First-principles data

formula; system; method; remark; isotropic ¹⁴N hyperfine coupling a [MHz]; axial ¹⁴N hyperfine coupling b (A∥ = a + 2b) [MHz]
wurtzite aluminium nitride; B_Al-N_i pair, charge +1, spin 1, about Cs symmetry, nucleus: N with 1 B at 1.61 Å and 3 Al at 1.90 to 1.96 Å, 2.45 Å from the atom with the most spin, mean of 2 alike; r2SCAN on HSE06 geometries; "the ground state is unsure; in a test radical the isotropic part was over 25% off the all-electron value"; 5.47; 1.36